DFT results

When CdIrNiPb in F-43m, no. 216 is calculated with PBEsol, the density of states N(E) averaged over approximately EF ± 0.2 eV is 0.783 states/eV per atom and the average Fermi velocity is 4.256 10⁵ m/s.